r2SCAN gives orthorhombic Al₄NP₂As (#25) ([001] axis strained by +1%, remaining dimensions unchanged) (remark: doubtful) a static permittivity of 11.4.

r2SCAN gives tetragonal ordered Mg₀.₅Cd₀.₅Se (#115) a static permittivity of 8.2.

PBEsol gives cubic RhZrP (#216) a static permittivity of 21.8.

PBEsol gives cubic Na₈Se₃O (#221) a static permittivity of 9.9.

PBEsol predicts that orthorhombic Au₂Cs₃I (#71) has a static permittivity of 6.7.

PBEsol gives monoclinic AlNaSe₂O₈ (#12) a static permittivity of 8.0.

r2SCAN gives triclinic HfSnSiGeO₇ (#1) a static permittivity of 20.6.

r2SCAN gives rhombohedral Mg₃ZnS₃Se (#160) a static permittivity of 7.1.